Within r²SCAN, the (11-20) surface of InAlAsSb (R3m) (7.8 Å film) is found to have a work function of 3.95 eV.